Simulation summary

According to r2SCAN+rVV10, Nb3SBr3Cl4 [P3m1] has a barycentre of the filled part of the Cl 3p band referenced to the valence band edge E_v of -3.83 eV.
According to r2SCAN+rVV10, Au1 In1 S2 [Ibam] has a barycentre of the filled part of the S 3p band referenced to the valence band edge E_v of -3.32 eV.
According to r2SCAN+rVV10, Cl6 K2 Ru1 Tl1 [P-1] has a barycentre of the filled part of the Ru 4d band referenced to the valence band edge E_v of -2.25 eV, a chlorine 3p occupation number per atom of 5.5 and a barycentre of the filled part of the Cl 3p band referenced to the valence band edge E_v of -3.24 eV.
According to r2SCAN+rVV10, Br6 Cd2 Ge1 [P-31m] has a barycentre of the filled part of the Br 4p band referenced to the valence band edge E_v of -2.41 eV.
According to r2SCAN+rVV10, Am1 Cl6 K2 [P21/c] has a barycentre of the filled part of the Cl 3p band referenced to the valence band edge E_v of -1.77 eV.
According to r2SCAN+rVV10, Cl6 Fr2 Rb1 Yb1 [Fm-3m] has a barycentre of the filled part of the Cl 3p band referenced to the valence band edge E_v of -1.00 eV.
According to r2SCAN+rVV10, Cs2TlInCl4 [P2/m] has a barycentre of the filled part of the In 5s band referenced to the valence band edge E_v of -2.02 eV, an indium 5p occupation number per atom of 0.7, a chlorine 3p occupation number per atom of 5.6 and a barycentre of the filled part of the Cl 3p band referenced to the valence band edge E_v of -2.17 eV.
According to r2SCAN+rVV10, Ge3 Se1 Te2 [P-3m1] has a barycentre of the filled part of the Te 5p band referenced to the valence band edge E_v of -3.46 eV, a selenium 4p occupation number per atom of 4.3 and a barycentre of the filled part of the Se 4p band referenced to the valence band edge E_v of -3.75 eV.